First-principles data

r2SCAN+rVV10 with HSE06 band edges predicts that the cubic Si(110)/orthorhombic La2TiO5(001) interface has a valence-band offset (Si minus La2TiO5) of 3.31 eV and a conduction-band offset (Si minus La2TiO5) of -0.666 eV.
r2SCAN+rVV10 with HSE06 band edges gives the tetragonal BaAu2O4(100)/hexagonal GaN(10-10) interface a valence-band offset (BaAu2O4 minus GaN) of -0.197 eV and a conduction-band offset (BaAu2O4 minus GaN) of -0.391 eV.
r2SCAN+rVV10 with HSE06 band edges predicts that the orthorhombic Sr2Si(100)/tetragonal K2PtCl4(001) interface has a valence-band offset (Sr2Si minus K2PtCl4) of 2.57 eV and a conduction-band offset (Sr2Si minus K2PtCl4) of 0.291 eV.
r2SCAN+rVV10 with HSE06 band edges gives the trigonal SrSb2O6(11-20)/rhombohedral Al2O3(01-12) interface, fit 2 a valence-band offset (SrSb2O6 minus Al2O3) of -0.172 eV and a conduction-band offset (SrSb2O6 minus Al2O3) of -3.51 eV.
r2SCAN+rVV10 with HSE06 band edges predicts that the cubic PbTe(100)/cubic PbF2(110) interface has a valence-band offset (PbTe minus PbF2) of 3.02 eV and a conduction-band offset (PbTe minus PbF2) of -2.02 eV.
r2SCAN+rVV10 with HSE06 band edges gives the cubic BP(110)/cubic NaF(100) interface, fit 2 a valence-band offset (BP minus NaF) of 2.45 eV and a conduction-band offset (BP minus NaF) of -4.44 eV.
r2SCAN+rVV10 with HSE06 band edges predicts that the monoclinic XeF3(010)/monoclinic TaON(11-1) interface has a valence-band offset (XeF3 minus TaON) of -1.69 eV and a conduction-band offset (XeF3 minus TaON) of -0.531 eV.
r2SCAN+rVV10 with HSE06 band edges predicts that the rhombohedral NiBr2(0001)/hexagonal MoS2(0001) interface has a valence-band offset (NiBr2 minus MoS2) of -1.52 eV and a conduction-band offset (NiBr2 minus MoS2) of 0.315 eV.